First-principles data

With r2SCAN, we obtain for an H atom (neighbours Ga at 1.56 Å (which has 3 O); nearest O at 2.40 and 2.72 Å) at an O vacancy with one H 3.2 Å away (charge 0; as H on metal; the missing O was bonded to 2 Ga and 1 Zn; the metals nearest to the vacant site are Ga at 1.6 Å, Zn at 1.7 Å, Zn at 2.6 Å, Ga at 3.1 Å and Ga at 3.2 Å) in a-GaZnO (Ga:Zn = 1:1) (remark: not checked against measurements; a learned potential made the glass; this form is never the stable one in HSE06) a ¹H a_iso of 57 MHz, a ¹H A-tensor principal value (smallest by absolute value) of 54.6 MHz, a principal ¹H hyperfine coupling constant of intermediate magnitude of 55.2 MHz and a ¹H A-tensor principal value (largest by absolute value) of 61.4 MHz.

With HSE06 on r²SCAN geometries, we obtain for an H atom (neighbours Zn at 1.82 Å (which has 3 O), In at 1.85 Å (4 O); nearest O at 2.33 and 2.58 Å) at an O vacancy holding one H (charge 0; as H on metal; the missing O was bonded to 2 In and 1 Ga; nearest metals In at 1.7 Å, In at 2.1 Å, Ga at 2.9 Å, Zn at 3.0 Å and Ga at 3.1 Å) in InGaZnO4 in a low-density amorphous state at 5.53 g/cm³ (remark: not checked against measurements; a learned potential made the glass; it may ionize in a larger cell; this form is never the stable one in HSE06) a ¹H a_iso of 155 MHz, a ¹H A-tensor principal value (smallest by absolute value) of 152 MHz, a principal ¹H hyperfine coupling constant of intermediate magnitude of 153 MHz and a ¹H A-tensor principal value (largest by absolute value) of 160 MHz.

Calculations on an H atom (neighbours In at 1.79 Å (which has 4 O), In at 2.27 Å (5 O); nearest O at 2.29 and 2.72 Å) at an O vacancy holding one H (charge 0; as H on metal; the missing O was bonded to 4 In; nearest metals In at 2.0 Å, In at 2.3 Å, In at 2.4 Å, Ga at 3.4 Å and Ga at 3.6 Å) in a-InGaO (In:Ga = 1:2) with HSE06 on r²SCAN geometries (remark: not checked against measurements; a learned potential made the glass; it may ionize in a larger cell; this form is never the stable one in HSE06) yield a ¹H a_iso of 20.5 MHz, a ¹H A-tensor principal value (smallest by absolute value) of 19.9 MHz, a principal ¹H hyperfine coupling constant of intermediate magnitude of 20.1 MHz and a ¹H A-tensor principal value (largest by absolute value) of 21.6 MHz.